formula, space group, case, theory, remark, result
Tl3TeO3F3, R3, "Zn substituting for Tl (next to 3 F and 3 O), 1 in 9", HSE, -, substitution energy 0.29 eV
Zn4Te3Se, R-3m, -, rVV10, -, formation energy -0.37 eV per atom
In2AgAu6, P4_2/mnm, "(100) facet, 4.4 Å thick layer", PET-OMAD-S (machine-learned potential), -, surface energy 1.02 J/m²
InMg6Ba2, C2/m, -, r2SCAN+D3(BJ), -, volume 29.7 Å³ per atom
L12 Ru3Nb, Pm-3m, "point defect Mn(Nb), sublattice concentration 1/8", r²SCAN, -, density of states within about 0.4 eV of the Fermi level 1.049 states/eV per atom; spin polarisation near the Fermi level 0.91 %; largest spin moment on one atom 3.230 μB
Hf3Si2, P4/mbm, "point defect Li(Si), sublattice concentration 1/12", vdW-DF2, -, density of states within about 0.4 eV of the Fermi level 0.757 states/eV per atom
Ag2P2O7, C2/m, "neutral point defect V(O) (site 3 of 3), 33-site supercell", GGA-PBEsol, -, density of states within about 0.4 eV of the Fermi level 0.305 states/eV per atom
Bi2CaS4, R-3m, "two-dimensional crystal, 2-layer-thick film", vdW-DF2, -, electron affinity 5.43 eV
PdNbTi2, P4/mmm, "(110) facet, 6.7 Å thick layer", GGA-PBEsol, -, work function 4.27 eV
AlPdPt2, P4/mbm, "point defect Zn(Al), sublattice concentration 1/8", MS-PBEl, doubtful: it includes the strain energy of another functional's geometry, substitution energy 1.53 eV
Ga5InTeSe5, -, two-dimensional crystal, HISS, doubtful, ionization energy 6.39 eV
Ga3CoLa3Ge2, P-62m, "(10-10) facet, 6.2 Å thick layer", HSE, doubtful, work function 2.97 eV
VMn2Al5, I4/mmm, -, SevenNet-0 (machine-learned potential), doubtful: it relaxed to a cell whose proportions differ from the given one's by over 8%, lowest optical phonon at the zone centre (negative if imaginary) 121.6 cm⁻¹
YZrCu4Si4, P4/mmm, -, MACE-MPA-0 (machine-learned potential), -, bulk modulus 131 GPa
BiInMg14, P-6m2, "point defect Li(Mg) (next to 1 Bi, 1 In and 10 Mg), sublattice concentration 1/42", AM05, doubtful: it includes the strain energy of another functional's geometry, substitution energy -0.28 eV
TaMg2N3, Cmc2_1, "(100) facet, 10.1 Å thick layer", r²SCAN, -, computed smallest direct gap 3.385 eV
Ga2Ca2Sr, I4/mmm, "(100) facet, 7.3 Å thick layer", GGA-PBEsol, -, density of states within about 0.2 eV of the Fermi level 1.136 states/eV per atom
filled β-Mn-type Pd2Mo3N, -, "(001) facet, 10.2 Å thick layer", GGA-PBEsol, -, surface energy 2.95 J/m²
LiMnF4, P21/c, "(010) surface, 7.0 Å film", r2SCAN+rVV10, -, magnetic moment 0.67 μB per atom
VTi2O6, Pnnm, "(001) facet, 12.4 Å thick layer", HSE, -, computed band gap 2.46 eV
Ag2PdY3, P4/mmm, -, HSE, -, density of states within about 0.2 eV of the Fermi level 0.646 states/eV per atom
Cu2CoRuTi4, P4mm, "(110) facet, 10.8 Å thick layer", GGA-PBEsol, -, mean distance to the nearest neighbour 2.472 Å; distance between the film's outermost nuclei 8.685 Å; shortest distance between two atoms 2.303 Å
SnW3S4Se4, Pm, "point defect P(S) (site 1 of 4), sublattice concentration 1/8", GFN1-xTB (tight binding), -, density of states within about 0.4 eV of the Fermi level 0.390 states/eV per atom
Sn2O3, C2/m, -, HSE06+D3(BJ), -, computed widest gap near the Fermi level 1.673 eV; computed gap between filled and empty levels 1.673 eV
ZrS2, R-3m, "two-dimensional crystal, 2-layer-thick film", HISS, -, computed smallest direct gap 3.081 eV; hole mass (harmonic mean over directions) 0.285 m_e
Co9WNbTi, Amm2, "point defect Ir(Co) (next to 8 Co, 2 Nb and 2 W), sublattice concentration 1/18", MS1, doubtful: it includes the strain energy of another functional's geometry, substitution energy -0.42 eV
ZnSr2SbP, Ima2, -, r²SCAN, -, formation energy -1.02 eV per atom
FeHf4, I4/m, -, HISS, -, computed band gap 0.00 eV
Cu12Sr, C2/m, "neutral point defect Sr(i), supercell size: 26 atoms, chemical potential limit: Cu-rich", BEEF-vdW, doubtful: it includes the strain energy of another functional's geometry, formation energy 5.89 eV
Sr8AsP5, I-4, "neutral P vacancy (site 2 of 2), 28-atom cell", r²SCAN, -, mean outward shift of the defect site's first shell of neighbours 0.213 Å; largest shift of a host atom 0.271 Å
BiGaIn6, P4/mmm, -, HSE, -, density of states within about 0.4 eV of the Fermi level 0.408 states/eV per atom
BiAgSr2, Fm-3m, -, r²SCAN, -, formation energy -0.73 eV per atom